{"compound": "In5N3P2", "space_group": "R3m, #160", "method": "PET-OMat-S (machine-learned potential)", "GH [GPa]": 35.13, "Young's modulus E in the Hill approximation [GPa]": 92.33, "c11 [GPa]": 130.4, "c12 [GPa]": 53.96, "c13 [GPa]": 53.50, "c33 [GPa]": 166.4}
{"compound": "GeS2", "space_group": "Fdd2, #43", "system": "lithium-for-germanium substitution (site 1 of 2), 1 in 12", "method": "PBEsol", "remark": "doubtful: this method may have relaxed the cell to another structure than the given one", "substitution energy E_sub [eV]": 1.6}